Computed values

With r2SCAN molecular dynamics, we obtain for one impact of a neutral 50 eV Ar atom on rearranged configuration of F- and NH-bearing amorphous Si3N4 (incident along the normal, on a line that passes 1.77 Å from H 0.7 Å above the top and 1.30 Å from N at the top, slab at 0 K) (remark: one trajectory, not a mean; a learned potential made the glass) a maximum depth d_max of Ar below the topmost host atom (negative above it) of 0.79 Å, a closest approach d_min of the incident particle to any F atom of 2.53 Å, a closest approach d_min of the incident particle to any H atom of 1.86 Å, a closest approach d_min of the incident particle to any N atom of 1.69 Å and a closest approach d_min of the incident particle to any Si atom of 1.52 Å.

With r2SCAN molecular dynamics, we obtain for one impact of a neutral 25 eV Ar atom on bare Ru(0001) slab (incident along the normal, aimed at a point 0.1 Å from the middle of the widest gap between the top atoms, on a line that passes 1.46 Å from Ru at the top and 1.58 Å from Ru at the top, slab at 0 K) (remark: one trajectory, not a mean) a maximum depth d_max of Ar below the topmost host atom (negative above it) of -0.39 Å, a closest approach d_min of the incident particle to any Ru atom of 1.72 Å and a max. recoil energy (target Ru atoms) of 4.52 eV.

Calculations on one impact of a neutral 25 eV Ar atom on SiO2 (amorphous, 1.4 free OH/nm²) (incident along the normal, on a line that passes 0.34 Å from O 0.6 Å below the top and 1.46 Å from Si 1.2 Å below the top, slab at 0 K) with r2SCAN molecular dynamics (remark: one trajectory, not a mean; a learned potential made the glass) yield a maximum depth d_max of Ar below the topmost host atom (negative above it) of 2.43 Å, a closest approach d_min of the incident particle to any H atom of 2.76 Å, a closest approach d_min of the incident particle to any O atom of 1.66 Å and a closest approach d_min of the incident particle to any Si atom of 2.01 Å.

Calculations on one impact of a neutral 15 eV Ar atom on bare Mo(110) slab (incident along the normal, aimed at a point 0.1 Å from the highest Mo atom, on a line that passes 0.10 Å from Mo at the top and 1.47 Å from Mo 2.1 Å below the top, slab at 0 K) with PBEsol molecular dynamics (remark: not checked against measurements; one trajectory, not a mean) yield a maximum depth d_max of Ar below the topmost host atom (negative above it) of -1.53 Å and a greatest recoil energy of any of the slab's atoms of 8.93 eV.

Calculations on one impact of a neutral 48 eV Ar atom on graphite(0001) surface (incident along the normal, on a line that passes 0.70 Å from C at the top and 0.72 Å from C at the top, slab at 0 K) with RPBE molecular dynamics (remark: not checked against measurements; the slab relaxed to another structure in this functional; one trajectory, not a mean) yield a maximum depth d_max of Ar below the topmost host atom (negative above it) of 0.78 Å and a greatest recoil energy of any of the slab's atoms of 9.15 eV.

Calculations on one impact of a neutral 15 eV Ar atom on ML MoS2 (incident along the normal, on a line that passes 1.44 Å from S at the top and 1.89 Å from S at the top, slab at 0 K) with PBEsol molecular dynamics (remark: not checked against measurements; one trajectory, not a mean) yield a maximum depth d_max of Ar below the topmost host atom (negative above it) of -0.40 Å and a greatest recoil energy of any of the slab's atoms of 2.05 eV.

Calculations on one impact of a neutral 25 eV Ar atom on clean Si0.5Ge0.5(100) p(2x2) slab with tilted dimers (incident along the normal, on a line that passes 0.80 Å from Ge at the top and 1.81 Å from Ge 1.5 Å below the top, slab at 0 K) with r2SCAN molecular dynamics (remark: one trajectory, not a mean) yield a maximum depth d_max of Ar below the topmost host atom (negative above it) of -0.10 Å, a closest approach d_min of the incident particle to any Ge atom of 1.58 Å, a closest approach d_min of the incident particle to any Si atom of 1.85 Å, a max. recoil energy (target Si atoms) of 3.01 eV and a max. recoil energy (target Ge atoms) of 12.46 eV.

Calculations on one impact of a neutral 50 eV Ar atom on Br-terminated Si(100)-(2×1) (one Br per dimer atom) (incident along the normal, aimed at a point 0.1 Å from the highest atom, which is Br, on a line that passes 0.10 Å from Br 2.1 Å above the top and 0.70 Å from Si at the top, slab at 0 K) with r2SCAN molecular dynamics (remark: one trajectory, not a mean) yield a maximum depth d_max of Ar below the topmost host atom (negative above it) of -3.27 Å, a closest approach d_min of the incident particle to any Br atom of 1.35 Å, a max. recoil energy (target Si atoms) of 16.74 eV and a max. recoil energy (target Br atoms) of 33.93 eV.

Calculations on one impact of a neutral 25 eV Ar atom on uncovered (-111) face of HfO2 in the monoclinic phase (incident along the normal, aimed at a point 0.1 Å from the middle of the widest gap between the top atoms, on a line that passes 0.30 Å from O 2.0 Å below the top and 1.78 Å from Hf 1.5 Å below the top, slab at 0 K) with r2SCAN molecular dynamics (remark: one trajectory, not a mean) yield a maximum depth d_max of Ar below the topmost host atom (negative above it) of 0.98 Å, a closest approach d_min of the incident particle to any Hf atom of 1.95 Å, a closest approach d_min of the incident particle to any O atom of 1.66 Å, a max. recoil energy (target O atoms) of 3.85 eV and a max. recoil energy (target Hf atoms) of 2.63 eV.

With r2SCAN molecular dynamics, we obtain for one impact of a neutral 35 eV Ar atom on adsorbate-free MgO(100) (incident along the normal, on a line that passes 1.09 Å from O at the top and 1.11 Å from Mg at the top, slab at 0 K) (remark: one trajectory, not a mean) a maximum depth d_max of Ar below the topmost host atom (negative above it) of 0.49 Å, a closest approach d_min of the incident particle to any Mg atom of 1.59 Å and a closest approach d_min of the incident particle to any O atom of 1.70 Å.

With r2SCAN molecular dynamics, we obtain for one impact of a neutral 50 eV Ar atom on bare Cu(111) slab (incident along the normal, aimed at a point 0.1 Å from the highest Cu atom, on a line that passes 0.10 Å from Cu at the top and 1.36 Å from Cu 2.1 Å below the top, slab at 0 K) (remark: one trajectory, not a mean) a maximum depth d_max of Ar below the topmost host atom (negative above it) of -1.05 Å, a closest approach d_min of the incident particle to any Cu atom of 1.23 Å and a max. recoil energy (target Cu atoms) of 40.36 eV.